crystal	system	method	remark	result
the transition state of the gas-phase ligand exchange SiBr4 + SiH3N(CH3)2 → SiBr3N(CH3)2 + SiH3Br	singlet path	ωB97X-D3(BJ)	-	Si-Br distance (breaking bond) 2.57 Å; Si-Br Mayer bond order (breaking bond) 0.57; Si-N distance (breaking bond) 1.99 Å; Si-N Mayer bond order (breaking bond) 0.67; Si-N distance (forming bond) 1.85 Å; Si-N Mayer bond order (forming bond) 0.88
transition structure for formation of SiHBr3 and Al(CH3)2Br via gas-phase ligand exchange of SiBr4 with AlH(CH3)2	singlet path, step 1 of 2	ωB97X-D3(BJ)	-	Si-Br distance (bond that the reaction breaks) 2.25 Å; Si-Br Mayer bond order (bond that the reaction breaks) 1.02; Al-H distance (bond that the reaction breaks) 1.61 Å; Al-H Mayer bond order (bond that the reaction breaks) 0.73; Si-H distance (bond that the reaction forms) 2.24 Å; Si-H Mayer bond order (bond that the reaction forms) 0.19
the transition state of the gas-phase reaction MoO2Br2 + cyclo[NHSiH2NHSiH2] → MoO2(NHSiH2NHSiH2Br)Br	singlet path; second reactant: a molecular model of a silazane ring of two Si; surface modeled: silicon nitride	ωB97X-D3(BJ)	-	Si-Br distance (forming bond) 2.45 Å; Si-Br Mayer bond order (forming bond) 0.65
first transition state in the aqueous cleavage of the Si-Br bond of Si(SiH3)3-Br (a cluster model of silicon after a halogen's etch) by water (helped by NH4⁺)	3 further explicit waters, etchant at 1 mol/L, associative path; at this point: Si-O forms	B3LYP-D4/C-PCM	-	Si-Br distance (bond to the leaving group) 2.485 Å; magnitude of the imaginary frequency 51 cm-1; Si-O distance (forming bond) 2.293 Å; angle between the forming bond and the bond to the leaving group 178 degrees
transition structure for formation of TiHBr3 and SiHBrCl2 via gas-phase ligand exchange of TiBr4 with SiH2Cl2	singlet path	ωB97X-D3(BJ)	-	Si-Br distance (forming bond) 2.44 Å; Si-Br Mayer bond order (forming bond) 0.68
transition structure for formation of SiBr3Cl and Al(CH3)2Br via gas-phase ligand exchange of SiBr4 with Al(CH3)2Cl	singlet path	ωB97X-D3(BJ)	-	Si-Br distance (breaking bond) 2.48 Å; Si-Br Mayer bond order (breaking bond) 0.71; Al-Cl distance (breaking bond) 2.31 Å; Al-Cl Mayer bond order (breaking bond) 0.60; Si-Cl distance (forming bond) 2.30 Å; Si-Cl Mayer bond order (forming bond) 0.73
intermediate in the aqueous cleavage of the Si-Br bond of Si(SiH3)3-Br (a cluster model of silicon after a halogen's etch) by water (helped by HF)	3 further explicit waters, etchant at 1 mol/L, associative path; at this point: adduct	B3LYP-D4/C-PCM	-	Si-Br distance (bond to the leaving group) 2.831 Å; Si-O distance (new bond) 1.872 Å; angle between the new bond and the bond to the leaving group 179 degrees
the reactant complex of the gas-phase ligand exchange BBr3 + SiH3N(CH3)2 → BBr2N(CH3)2 + SiH3Br	singlet	ωB97X-D3(BJ)	-	Si-Br distance (bond that the reaction forms) 3.18 Å; Si-Br Mayer bond order (bond that the reaction forms) 0.09
gaseous SiBr3⁺	singlet, cation of: tribromosilyl radical	ωB97X-D3(BJ)	-	Si-Br distance (center to ligand) 2.102 Å; Br-Si-Br angle 120 degrees
the gas-phase silylation SiBr4 + SiH4 → SiH3SiBr3 + HBr	-	ωB97X-D3(BJ)	-	Si-Br distance (reacting bond in the first reactant) 2.18 Å; Si-Br Mayer bond order (reacting bond in the first reactant) 1.26; Hirshfeld charge on the Si in the first reactant 0.25 e; H-Si distance (reacting bond in the second reactant) 1.48 Å; H-Si Mayer bond order (reacting bond in the second reactant) 0.96
pre-reaction complex of the gas-phase ligand exchange ScBr3 + Si2H6 → ScHBr2 + SiH3SiH2Br	singlet	ωB97X-D3(BJ)	-	Si-Br distance (bond that the reaction forms) 3.49 Å; Si-Br Mayer bond order (bond that the reaction forms) 0.03
precursor complex in the gas-phase ligand metathesis of TaBr5 with SiH3N(CH3)2 yielding Ta(N(CH3)2)Br4 and SiH3Br	singlet	ωB97X-D3(BJ)	-	Si-Br distance (bond that the reaction forms) 3.22 Å; Si-Br Mayer bond order (bond that the reaction forms) 0.07
gaseous SiBr2I2	name: dibromodiiodosilane	ωB97X-D3(BJ)	-	Si-Br distance (center to ligand) 2.189 Å; Si-I distance (center to ligand) 2.393 Å; Br-Si-Br angle 109 degrees; Br-Si-I angle 109 degrees; I-Si-I angle 110 degrees
intermediate in the aqueous cleavage of the Si-Br bond of SiH3-Br by F⁻	3 further explicit waters, etchant at 1 mol/L, associative path; at this point: adduct	B3LYP-D4/C-PCM	-	Si-Br distance (bond to the leaving group) 2.856 Å; Si-F distance (new bond) 1.713 Å; angle between the new bond and the bond to the leaving group 180 degrees
SiBr4 + CH3 → SiBr3 + CH3Br (abstraction, gas phase)	-	ωB97X-D3(BJ)	-	Si-Br distance (reacting bond in the first reactant) 2.18 Å; Si-Br Mayer bond order (reacting bond in the first reactant) 1.26; Hirshfeld charge on the Si in the first reactant 0.25 e
first transition state in the aqueous cleavage of the Si-Br bond of SiH(SiH3)2-Br (a cluster model of silicon after a halogen's etch) by HF2⁻	3 further explicit waters, etchant at 1 mol/L, associative path; at this point: Si-F forms and H transfer	B3LYP-D4/C-PCM	-	Si-Br distance (bond to the leaving group) 2.381 Å; magnitude of the imaginary frequency 72 cm-1; Si-F distance (forming bond) 2.359 Å; angle between the forming bond and the bond to the leaving group 177 degrees
activated complex in the gas-phase reaction between MoO2Br2 and Si(NH2)(OSiH3)3 yielding MoO2(NH2)Br and SiBr(OSiH3)3	singlet path; second reactant: a molecular model of an amino group on oxide; surface modeled: silicon oxynitride	ωB97X-D3(BJ)	another of the model's groups binds in the highest saddle, which may lie too low	Si-Br distance (forming bond) 2.46 Å; Si-Br Mayer bond order (forming bond) 0.68
ligand redistribution SiBr4(g) + SiH3N(CH3)2(g) → SiBr3N(CH3)2(g) + SiH3Br(g)	-	ωB97X-D3(BJ)	-	Si-Br distance (reacting bond in the first reactant) 2.18 Å; Si-Br Mayer bond order (reacting bond in the first reactant) 1.26; Hirshfeld charge on the Si in the first reactant 0.25 e; Si-N distance (reacting bond in the second reactant) 1.72 Å; Si-N Mayer bond order (reacting bond in the second reactant) 1.11; Hirshfeld charge on the Si in the second reactant 0.34 e
product adduct in the gas-phase ligand-exchange reaction of SiBr4 with Al(CH3)3 to give SiBr3CH3 and Al(CH3)2Br	singlet	ωB97X-D3(BJ)	-	Si-Br distance (bond that the reaction breaks) 3.96 Å; Si-Br Mayer bond order (bond that the reaction breaks) 0.02; Al-C distance (bond that the reaction breaks) 4.01 Å; Al-C Mayer bond order (bond that the reaction breaks) 0.00; Si-C distance (bond that the reaction forms) 1.83 Å; Si-C Mayer bond order (bond that the reaction forms) 1.22
reactant-side complex (MoO2Br2 + SiF(OSiH3)3 → MoO2BrF + SiBr(OSiH3)3, gas phase)	singlet; second reactant: a molecular model of a fluoride; surface modeled: silica	ωB97X-D3(BJ)	-	Si-Br distance (bond that the reaction forms) 4.14 Å; Si-Br Mayer bond order (bond that the reaction forms) 0.00